- HfI4 adsorbed on Mo(110)-(2×1)-O with 0.5 ML O in threefold hollows, molecularly adsorbed at 0.89 per nm²: r2SCAN+rVV10 (remark: not checked against measurements) adsorption energy, negative when adsorption is favourable -3.89 eV
- AlMe2(OiPr) adsorbed on fluorinated monoclinic HfO2(001), with 7.6 bridging F per nm², molecularly adsorbed at 0.95 per nm²: ωB97M-V//r2SCAN+rVV10 (remark: not checked against measurements; one of several forms of this termination; counts from the monomer, though the vapour can be largely dimers; the surface is metastable, as it has a lower form) adsorption energy, negative when adsorption is favourable -3.03 eV
- ZnEt2 adsorbed on a free monolayer of WS2, molecularly adsorbed at 0.72 per nm²: rev-vdW-DF2//r2SCAN+rVV10 (remark: not checked against measurements) adsorption energy, negative when adsorption is favourable -0.47 eV
- HfI4 adsorbed on Cl-terminated Si(100)-(2×1) with one Cl per dimer atom, molecularly adsorbed at 0.85 per nm²: RPBE-D3//r2SCAN+rVV10 (remark: not checked against measurements; at best metastable, as a reacted form is lower in r2SCAN+rVV10) adsorption energy, negative when adsorption is favourable -0.42 eV
- NH3 on GaN(0001) carrying Cl at a 3:4 ratio to the top Ga atoms, molecularly adsorbed at 0.95 per nm²: rev-vdW-DF2//r2SCAN+rVV10 (remark: not checked against measurements; distant slab atoms move, so it may depend on the cell's size; the slab has an unscreened polarization field; at best metastable, as a reacted form is lower in r2SCAN+rVV10) adsorption energy, negative when adsorption is favourable -1.17 eV
- GeH4 adsorbed on hydroxylated anatase TiO2(001), with 4.7 terminal OH per nm², coverage 0.78 per nm², intact: RPBE-D3//r2SCAN+rVV10 (remark: not checked against measurements; the real surface's reconstruction is left out) adsorption energy, negative when adsorption is favourable -0.33 eV
- Al(CH3)2Cl on Ru(0001): r2SCAN+rVV10//rev-vdW-DF2 (remark: the same calculation in rev-vdW-DF2 missed its lab check; some starts fell apart, so it may be short-lived) surface binding energy of the adsorbate, E_b (negative if bound) -2.35 eV, E_f (vs. Al(s), CH4(g), HCl(g), H2(g)) -2.12 eV
- CH3 on Rh(111): optB88-vdW//rev-vdW-DF2 (remark: the same calculation in rev-vdW-DF2 missed its lab check) surface binding energy of the adsorbate, E_b (negative if bound) -1.99 eV, E_form using CH4 gas and H2 gas as references 0.42 eV
- acetone adsorbed on α-cristobalite SiO2(101) with 2.4 OSiMe3 and 2.4 OH per nm², molecularly adsorbed at 0.61 per nm²: r2SCAN+rVV10 (remark: not checked against measurements; distant slab atoms move, so it may depend on the cell's size; one of several forms of this termination; at best metastable, as a reacted form is lower in r2SCAN+rVV10) adsorption energy, negative when adsorption is favourable -0.68 eV
- H2O adsorbed on chlorinated α-Al2O3(0001), with 5.1 terminal Cl and 5.1 bridging OH per nm², molecularly adsorbed at 0.73 per nm²: rev-vdW-DF2//r2SCAN+rVV10 (remark: not checked against measurements) adsorption energy, negative when adsorption is favourable -0.74 eV
- HfCp(NMe2)3 adsorbed on bare cubic TaN(100), distorted, coverage 0.65 per nm², intact: rev-vdW-DF2 (remark: the same calculation in r2SCAN+rVV10 missed its lab check; the thin slab distorts; the surface is metastable, as it has a lower form; a bond of the surface opens) adsorption energy, negative when adsorption is favourable -2.95 eV
- HF adsorbed on W(110)-(2×1)-O with 0.5 ML O in threefold hollows, molecularly adsorbed at 0.88 per nm²: r2SCAN+rVV10 (remark: not checked against measurements) adsorption energy, negative when adsorption is favourable -0.43 eV